We ran HSE06 on r2SCAN+rVV10 geometries on magnesium-doped wurtzite ZnO (75% of cation sites) (stress-free, one quasi-random Mg36Zn12O48 cell, lowest unconstrained path found for polarization reversal in 48 formula units) (remark: not checked against measurements; the path passes a structure below both polar states; its saddle is one of uniform reversal) and found that its switching barrier is 19.9 meV per formula unit.